- ScAs3Se2Te4 (R3m): rVV10 mean electron mass 0.11 electron masses
- Hf2Zr2CN3 (P-3m1): WC energy of formation -1.81 eV per atom
- ZnCd3SSe2Te (Cm): optB88-vdW (remark: doubtful: it includes the strain energy of another functional's geometry) energy of mixing from Zn4SSe2Te and Cd4SSe2Te in the Cm structure 10.13 meV/atom
- InLa2Zn3Al4 (P-4m2): HSE density of states within about 0.2 eV of the Fermi level 0.234 states/eV per atom, shear modulus (Hill average) 53.84 GPa, Young's modulus (Hill average) 129.4 GPa, elastic constant C11 134.4 GPa, elastic constant C12 29.19 GPa, elastic constant C13 48.40 GPa